When Al substituting for Sn in rock-salt SnP [Fm-3m] (1 in 16) is calculated with DFT (r2SCAN), the a-axis lattice constant is 5.523 Å, the ⟨d⟩ from the doped site to its 6 NNs is 2.639 Å and the change in cell volume per atom is -1.494 %.
We ran DFT (PBE) on As substituting for Te (next to 2 Bi and 4 Sb) in a sheet of BiSbTe3 (16.7% As) and found that its a-axis lattice constant is 4.312 Å, its b lattice parameter is 7.449 Å, its thickness excluding van der Waals radii is 7.473 Å, its ⟨d⟩ from the doped site to its 6 NNs is 3.032 Å and its change in the in-plane area per atom is -3.029 %.